1. Sc3Bi2Te (space group C2/m): r²SCAN+rVV10 unscreened intraband plasma energy 3.53 eV, lowest bulk plasmon energy 15.83 eV, fraction of incident sunlight absorbed by an opaque specimen 58 %, VLT (10 nm film) 33 %, spectral width of the hyperbolic regime 0.00 eV, interband ε_2 averaged over 800–2500 nm 8.2
2. Pt2Cu5Au2 (space group C2/m): DFT (r2SCAN) unscreened intraband plasma energy 5.87 eV, minimum unscreened plasma energy over polarizations 5.48 eV, negative of the ratio of the real to the imaginary part of the permittivity at 633 nm 0.59, fraction of incident sunlight absorbed by an opaque specimen 31 %, VLT (10 nm film) 28 %, spectral width of the hyperbolic regime 0.00 eV
3. SrAgGaGe2 (space group I-4m2): DFT (r2SCAN) unscreened intraband plasma energy 3.21 eV, lowest bulk plasmon energy 13.28 eV, fraction of incident sunlight absorbed by an opaque specimen 45 %, VLT (10 nm film) 19 %, spectral width of the hyperbolic regime 0.00 eV, interband ε_2 averaged over 800–2500 nm 31
4. La2Pd4Sb3P (space group P-4m2): DFT (r2SCAN) unscreened intraband plasma energy 3.72 eV, minimum unscreened plasma energy over polarizations 2.52 eV, lowest bulk plasmon energy 14.59 eV, fraction of incident sunlight absorbed by an opaque specimen 46 %, VLT (10 nm film) 29 %, spectral width of the hyperbolic regime 0.00 eV
5. Nb3SiS6 (space group P6_322): DFT (r2SCAN) unscreened intraband plasma energy 2.60 eV, minimum unscreened plasma energy over polarizations 1.91 eV, lowest bulk plasmon energy 21.47 eV, fraction of incident sunlight absorbed by an opaque specimen 62 %, VLT (10 nm film) 25 %, spectral width of the hyperbolic regime 0.00 eV
6. Ir5Ga4Al (space group P4/mmm): DFT (r2SCAN) unscreened intraband plasma energy 4.64 eV, minimum unscreened plasma energy over polarizations 4.57 eV, fraction of incident sunlight absorbed by an opaque specimen 46 %, VLT (10 nm film) 30 %, interband ε_2 averaged over 800–2500 nm 26
7. BiRhS2 (space group P3m1): r²SCAN+rVV10 unscreened intraband plasma energy 4.44 eV, minimum unscreened plasma energy over polarizations 1.26 eV, lowest bulk plasmon energy 6.59 eV, interband absorption edge 0.52 eV, fraction of incident sunlight absorbed by an opaque specimen 47 %, VLT (10 nm film) 28 %
8. Nb2As (space group Pnma): DFT (r2SCAN) unscreened intraband plasma energy 3.97 eV, minimum unscreened plasma energy over polarizations 3.59 eV, lowest bulk plasmon energy 21.11 eV, negative of the ratio of the real to the imaginary part of the permittivity at 633 nm 0.08, fraction of incident sunlight absorbed by an opaque specimen 38 %, VLT (10 nm film) 21 %
9. HfRhIrZn (space group F-43m): DFT (r2SCAN) unscreened intraband plasma energy 2.75 eV, lowest bulk plasmon energy 15.06 eV, negative of the ratio of the real to the imaginary part of the permittivity at 633 nm 0.32, fraction of incident sunlight absorbed by an opaque specimen 43 %, VLT (10 nm film) 33 %, interband ε_2 averaged over 800–2500 nm 48
10. Ni8Sn2Sb (space group Immm): DFT (r2SCAN) unscreened intraband plasma energy 4.29 eV, minimum unscreened plasma energy over polarizations 3.64 eV, lowest bulk plasmon energy 16.50 eV, negative of the ratio of the real to the imaginary part of the permittivity at 633 nm 0.50, fraction of incident sunlight absorbed by an opaque specimen 38 %, VLT (10 nm film) 33 %
11. CoPtBe2 (space group Fm-3m): DFT (r2SCAN) unscreened intraband plasma energy 5.80 eV, lowest bulk plasmon energy 22.93 eV, negative of the ratio of the real to the imaginary part of the permittivity at 633 nm 0.02, fraction of incident sunlight absorbed by an opaque specimen 38 %, VLT (10 nm film) 17 %, interband ε_2 averaged over 800–2500 nm 25
12. Pt2Ge (space group I4/mmm): DFT (r2SCAN) unscreened intraband plasma energy 7.17 eV, minimum unscreened plasma energy over polarizations 5.97 eV, negative of the ratio of the real to the imaginary part of the permittivity at 633 nm 0.35, fraction of incident sunlight absorbed by an opaque specimen 35 %, VLT (10 nm film) 30 %, interband ε_2 averaged over 800–2500 nm 17
13. MgInBi (space group Pnma): r²SCAN+rVV10 unscreened intraband plasma energy 3.38 eV, minimum unscreened plasma energy over polarizations 3.02 eV, lowest bulk plasmon energy 11.83 eV, negative of the ratio of the real to the imaginary part of the permittivity at 633 nm 0.17, fraction of incident sunlight absorbed by an opaque specimen 36 %, VLT (10 nm film) 17 %
14. Zr2Be2Al (space group P4/mbm): DFT (r2SCAN) unscreened intraband plasma energy 3.35 eV, lowest bulk plasmon energy 16.62 eV, fraction of incident sunlight absorbed by an opaque specimen 43 %, VLT (10 nm film) 21 %, spectral width of the hyperbolic regime 0.00 eV, interband ε_2 averaged over 800–2500 nm 31
15. YRu2Ge2B (space group P4/mmm): DFT (r2SCAN) unscreened intraband plasma energy 4.37 eV, minimum unscreened plasma energy over polarizations 3.73 eV, lowest bulk plasmon energy 15.61 eV, fraction of incident sunlight absorbed by an opaque specimen 48 %, VLT (10 nm film) 38 %, spectral width of the hyperbolic regime 0.00 eV
16. Ti3Ni2Ga3 (space group P-62m): DFT (r2SCAN) unscreened intraband plasma energy 2.93 eV, minimum unscreened plasma energy over polarizations 2.14 eV, lowest bulk plasmon energy 15.62 eV, fraction of incident sunlight absorbed by an opaque specimen 41 %, VLT (10 nm film) 20 %, spectral width of the hyperbolic regime 0.00 eV